First-principles data

- gaseous RuHCl5: r²SCAN-D4//ωB97X-D3(BJ) (remark: the singlet is spin-contaminated, so the true gap may be twice this; spin-contaminated; a species has a lower, rearranged form) S–T gap (E_singlet − E_triplet) 62.0 kJ mol⁻¹
- gaseous Re(NH2NH)Cl4: PBE0-D3(BJ)//ωB97X-D3(BJ) (remark: the singlet is spin-contaminated, so the true gap may be twice this; strong spin-orbit coupling is left out) S–T gap (E_singlet − E_triplet) 27.3 kJ mol⁻¹
- gaseous Ru(HCOO)Cl3: PBE0-D3(BJ)//ωB97X-V S–T gap (E_singlet − E_triplet) 12.9 kJ mol⁻¹, energy of the quintet relative to the triplet 13.0 kJ/mol
- gaseous Co(OOH)(CO)3: PW6B95-D3(BJ)//ωB97X-D3(BJ) S–T gap (E_singlet − E_triplet) 25.9 kJ mol⁻¹
- gaseous Re(OOH)Cl4: PW6B95-D3(BJ)//ωB97X-D3(BJ) (remark: the singlet is spin-contaminated, so the true gap may be twice this; strong spin-orbit coupling is left out) S–T gap (E_singlet − E_triplet) 27.9 kJ mol⁻¹
- gaseous Rh(NH2)Cl2: PBE0-D3(BJ)//ωB97X-D3(BJ) S–T gap (E_singlet − E_triplet) 11.8 kJ mol⁻¹
- gaseous Mo(CH3)2Cl2: PW6B95-D3(BJ)//ωB97X-D3(BJ) (remark: the singlet is spin-contaminated, so the true gap may be twice this) S–T gap (E_singlet − E_triplet) 36.8 kJ mol⁻¹
- gaseous CuOI: ωB97M-V//ωB97X-D3(BJ) (remark: the singlet is spin-contaminated, so the true gap may be twice this) S–T gap (E_singlet − E_triplet) 36.1 kJ mol⁻¹